Calculations on monoclinic SnCuLiS3 (Cc, #9) with r²SCAN yield a ΔE_f of -0.7 eV atom⁻¹.
With r²SCAN, we obtain for orthorhombic Ru2ZrSi2 (Pbca, #61) (spin-restricted) a calculated VBM–CBM gap of 0.0 eV.
With r²SCAN, we obtain for Sc12Ti12Ta8C31 (Pm-3m) a ΔE_f of -0.8 eV atom⁻¹.
Calculations on a (211)-oriented cubic Al2CuRh surface (Fm-3m, #225) with r2SCAN+rVV10 yield an E_surf of 2.0 J/m².
With r2SCAN+rVV10, we obtain for rhombohedral Ga13Cs3As10 (R-3, #148) an E_hull (compound itself excluded from the hull) of 28 meV/atom and an energy of cohesion of 3.20 eV atom⁻¹.
With r2SCAN+rVV10, we obtain for triclinic FeW4N70Br (P1, #1) a modulus of rigidity of 6 GPa and a modulus of elasticity of 16 GPa.
With DD-r2SCANH with spin-orbit coupling, we obtain for monoclinic Zn2Cd2PSeSBr (P21, #4) a minimum direct energy gap less the fundamental gap with the dielectric-dependent hybrid DD-r²SCANH of 0.00 eV.
With r2SCAN+rVV10, we obtain for MgBeTe2 (I-42d) a hydrogenic donor binding energy of 84.5 meV, an effective Bohr radius of a hydrogenic donor of 10.6 angstrom and a total (electronic + ionic) dielectric constant ε_0 for screening of a point charge of 8.1.